First-principles data

Compound, Case, Theory, Remark, Co-N separation at the saddle point for the dissociating bond [Å], "Imaginary frequency of the transition state (magnitude, rigid slab) [cm⁻¹]", net charge on the adsorbate at the saddle point (Bader partitioning) [e], Change in forward activation energy on including zero-point energy [eV]
the reaction Co(iPr-dad)2* → Co(iPr-dad)* + iPr-dad* on Co/Si-terminated CoSi(100) precovered with 20.5 Co per nm², "1.56 nm² cell, iPr-dad: 1,4-diisopropyl-1,4-diazabutadiene", rev-vdW-DF2, "the barrier may be far too high, as the path may not begin at the reactant's lowest pose; the surface itself rearranges; DFT didn't follow the whole path", 2.97, 40, -0.60, 0.07